Simulation summary

compound; space group; functional; result
Li2MgPb3; P-3m1; r²SCAN; "ρ 7.72 g/cm^3; decomposition energy ΔE_d (compound minus competing phases) 1 meV atom⁻¹; cohesive energy (E_coh) 2.47 eV per atom; DOS at the Fermi level 0.34 per eV per atom"
AgInGeSe4; Pnma; r²SCAN; "ρ 5.66 g/cm^3; decomposition energy ΔE_d (compound minus competing phases) 90 meV atom⁻¹; cohesive energy (E_coh) 3.11 eV per atom; DOS at the Fermi level 0.03 per eV per atom"
Bi2MgI2; R-3m; rev-vdW-DF2; "ρ 6.20 g/cm^3; decomposition energy ΔE_d (compound minus competing phases) 67 meV atom⁻¹"
ordered Ta0.5Nb0.5SeCl; P3m1; optB86b-vdW; ρ 6.74 g/cm^3
Li3Fe2O5; C2/m; r²SCAN; "ρ 4.16 g/cm^3; cohesive energy (E_coh) 4.72 eV per atom"
RuOsB2; Imm2; r²SCAN; "ρ 12.74 g/cm^3; decomposition energy ΔE_d (compound minus competing phases) -6 meV atom⁻¹; cohesive energy (E_coh) 6.98 eV per atom; DOS at the Fermi level 0.24 per eV per atom"
TiSb; P6/mmm; r²SCAN; "ρ 6.45 g/cm^3; decomposition energy ΔE_d (compound minus competing phases) 46 meV atom⁻¹; cohesive energy (E_coh) 4.14 eV per atom; DOS at the Fermi level 0.60 per eV per atom"
BaBi2O4; Cmme; r²SCAN; "ρ 7.79 g/cm^3; cohesive energy (E_coh) 4.35 eV per atom"